First-principles data

| Formula | Case | Functional | Remark | Adsorption energy E$_{ads}$ (negative = exothermic) [eV] |
|---|---|---|---|---|
| HNEt2 adsorbed on bare Si(100), with buckled dimers (p(2×2)) | coverage 0.85 per nm², intact | RPBE-D3//r2SCAN+rVV10 | the same calculation in r2SCAN+rVV10 missed its lab check | -1.67 |
| RuCp2 adsorbed on amorphous SiO2 with 4.1 Si-CH3 per nm² | coverage 0.69 per nm², intact | ωB97M-V//r2SCAN+rVV10 | not checked against measurements; one small patch, and a learned potential made the glass | -0.60 |